Calculated properties

* hydroxylated rutile SnO2(110) (OH_t 4.7 nm⁻², OH_br 4.7 nm⁻²), Zn atom (in HOZn; bonded to O, and to 2 O of the surface) of the adsorbed product of the step O-ZnEt* + H2O → O-Zn(OH)* + C2H6 (earlier: ZnEt2 binds at O-H and loses Et as C2H6), coverage = 0.78/nm2: r2SCAN+rVV10 (remark: the product may have lower forms) length of the Zn–O bond 1.80 Å, shortest Zn–O_surf bond distance 1.90 Å, Zn-O bond length to surface (max) 1.96 Å, height h above the top non-H atom of the adsorbate-free slab 0.6 Å